First-principles data

Calculations on MgO2H2(0001) with a PtSe2(0001) overlayer with r2SCAN+rVV10 with HSE06 band edges (remark: this method failed a lab check: a barrier's change between two metals on one substrate) yield an electron barrier of 5.55 eV and a hole barrier of 0.997 eV. Calculations on Fm-3m LiCl(100) on Cm AlGa3N4(010) [wurtzite (11-20)] with r2SCAN+rVV10 with HSE06 band edges yield a valence offset (film less substrate) of -1.66 eV and a conduction offset (film less substrate) of 2.51 eV. With r2SCAN meta-GGA, we obtain for LiSi2N3 in Cmc21 a density of 3.00 g/cm³ and a cohesive energy of 5.54 eV/atom. With r2SCAN+rVV10 with HSE06 band edges, we obtain for Si(110) grown on GeSe(001) a valence offset (film less substrate) of 0.0652 eV and a conduction offset (film less substrate) of -0.151 eV. With r2SCAN+rVV10, we obtain for the LiCl(100)/tetragonal HfO2(001) interface a work of separation of 1.09 J/m², a shortest distance across of 1.90 Å and an interface dipole of -0.921 eV. With r2SCAN+rVV10, we obtain for Fm-3m Xe(100) on F-43m InSb(100) a work of separation of 0.133 J/m², a shortest distance across of 4.08 Å and an interface dipole of -0.215 eV. Calculations on Be/CdSe(000-1) with r2SCAN meta-GGA yield an interface energy of 1.24 J/m². With r2SCAN+rVV10, we obtain for the Li(110)/PbTi3O7(001) interface (remark: this method failed a lab check: work of separation) a work of separation of 3.67 J/m². Calculations on the Zn2SnO4(101) [spinel (111)]/AlN(0001)A interface with r2SCAN+rVV10 yield a work of separation of 4.52 J/m², a shortest distance across of 1.80 Å and an interface dipole of 0.455 eV. Calculations on the WC(10-11)/hexagonal ZnS(10-10) [4H polytype] interface with r2SCAN+rVV10 yield a shortest distance across of 2.37 Å and an interface dipole of -0.627 eV. Calculations on the MgO(100)/CuBSe2(101) interface, lattice match 2 with r2SCAN+rVV10 yield a work of separation of 0.500 J/m², a shortest distance across of 2.04 Å and an interface dipole of -1.35 eV. Calculations on MgTe(10-10) grown on Na2Te(111) with r2SCAN+rVV10 with HSE06 band edges yield a valence offset (film less substrate) of 0.00110 eV and a conduction offset (film less substrate) of 0.394 eV. With r2SCAN+rVV10, we obtain for R-3m NaHoS2(0001) on F-43m GaAs(111)A, fit 3 a work of separation of 0.697 J/m², a shortest distance across of 2.66 Å and an interface dipole of -2.82 eV. With r2SCAN+rVV10, we obtain for the YGe(010)/CdCl2(0001) interface (remark: this method failed a lab check: work of separation) a work of separation of 0.890 J/m². Calculations on Ia-3 Lu2O3(110) on P2/c ScTaO4(110) with r2SCAN+rVV10 with HSE06 band edges yield a valence offset (film less substrate) of 0.309 eV and a conduction offset (film less substrate) of 0.232 eV. With r2SCAN+rVV10, we obtain for Fm-3m TiN(100) on Pmc21 AlGaN2(010) [wurtzite (10-10)] a shortest distance across of 2.14 Å and an interface dipole of -1.33 eV. With r2SCAN+rVV10, we obtain for P6322 Ni3N(10-11) on P63mc InN(10-10) a shortest distance across of 1.85 Å and an interface dipole of -0.276 eV. With r2SCAN+rVV10, we obtain for the BeAl2O4(101)/4H SiC(11-20) interface a work of separation of 1.97 J/m², a shortest distance across of 1.68 Å and an interface dipole of -0.374 eV. Calculations on the interface of Mg0.5625Hg0.4375Se with Mg0.5Cd0.5Se, pseudomorphic on ZnTe(001) with HSE06 with spin–orbit coupling yield an electron barrier from the first layer into the second of 0.523 eV, a hole barrier from the first layer into the second of 0.248 eV, a calculated first layer's gap of 1.54 eV and a calculated second layer's gap of 2.31 eV. With HSE06 with spin–orbit coupling, we obtain for the interface of In0.3125Ga0.6875As0.5625Sb0.4375 with Al0.875In0.125As, pseudomorphic on In0.25Al0.75As(001) an electron barrier from the first layer into the second of 0.328 eV, a hole barrier from the first layer into the second of 1.07 eV, a calculated first layer's gap of 0.466 eV and a calculated second layer's gap of 1.87 eV. Calculations on P42/mnm IrO2(110) on Pnma CaSc2O4(001) with r2SCAN+rVV10 yield a shortest distance across of 2.04 Å and an interface dipole of 1.00 eV. With r2SCAN+rVV10 with HSE06 band edges, we obtain for Pm-3m NbIr3(111) on P63mc AlN(11-20) (remark: this method failed a lab check: a barrier's change between two metals on one substrate) an electron barrier of 3.08 eV and a hole barrier of 2.56 eV. Calculations on Mg solute in Cu at 550 K with r2SCAN meta-GGA yield a free energy of segregation to grain boundaries of -0.465 eV, a segregation energy at the deepest site of -0.618 eV and a volume added per dissolved atom of 5.38 Å³. Calculations on P63mc AlN(10-10) on P-3c1 Mg4Ta2O9(0001) with r2SCAN+rVV10 yield a work of separation of 2.02 J/m², a shortest distance across of 1.88 Å and an interface dipole of 2.41 eV.